Calculated properties

Crystal	Space group	System	Functional	Remark	Elastic Debye temperature [K]
Ta₆W₅Al	Immm	-	PBEsol	-	313.3
Ba₃HfZr₂P₆	C2/m	-	PBEsol	-	325.8
Cr₂O	Pbcn	-	r2SCAN	-	662.2
ordered Cs₂Mg₀.₅Cd₀.₅Pb	C2/m	-	SOGGA	-	95.54
ordered Ga₂CS₀.₅Se₀.₅	I4̄	-	PBEsol	-	443.3
orthorhombic perovskite MgGeO₃	-	-	r2SCAN	-	780.8
Na₂ScInCl₆	R3	ordering with R3 symmetry, 50% of pairs unlike	SevenNet-0 (machine-learned potential)	-	186.5
TaPd	P4/mmm	-	r2SCAN	-	303.9
BiSF	P6₃mc	-	PET-MAD-S 1.6+D3(BJ) (machine-learned potential)	-	211.8
Cu₂Au₃Sb	Cmmm	-	HSE12s	-	172.5
MoPO₄	Cmcm	external pressure of 15 GPa	PBEsol	not the ground state	550.0
YFeCd₅	P4/mmm	-	MACE-MPA-0 (machine-learned potential)	not the ground state	218.7
Cr₃NiN	P4̄m2	-	PBEsol	-	594.8
Ti₃Ga₃Al₂	Pmmm	-	PBEsol	-	499.9
CoCuIn	I4mm	-	BEEF-vdW	-	294.8
NpSe	Pm-3m	-	PBEsol+D3(BJ)	-	259.6
Sc₂ZrIn	P4/mmm	-	HSE06	-	343.1
V₃W₂	C2/m	-	r2SCAN	-	308.1
Cs₂CaZn₂S₄	C2/m	-	r2SCAN	-	248.3
Cd₃Be₂STe₄	Cm	-	PBEsol	-	219.1
HfNiSi3	Cmmm	-	PBEsol	-	488.8
Cu₅S	C2/m	-	PBEsol	-	294.9
ordered In₀.₈Al₀.₂P₀.₆As₀.₄	Imm2	-	PET-OMAD-S (machine-learned potential)	-	280.6
WCr₂PtC	P4/mmm	-	MACE-MPA-0 (machine-learned potential)	-	441.7
Au3Ge	Imm2	-	PET-OMat-S (machine-learned potential)	-	117.6
Ru3Ge	Pm-3m	-	PBEsol	-	196.2
Ta₆W₅Co	Immm	-	r2SCAN	-	318.5
Mg₂InN	R3̄m	-	LDA	-	376.6
Rb₂O	Pnma	in the K₂O lattice	PBEsol	-	241.1
ordered LiTaSe₁.₅S₀.₅	P3m1	-	PBEsol	-	340.8
BaAsP₂	P1̄	-	HSE06	-	261.8
Cs₂H₂SSe	P1̄	ordering with P1̄ symmetry, 100% of pairs unlike	r2SCAN	-	113.6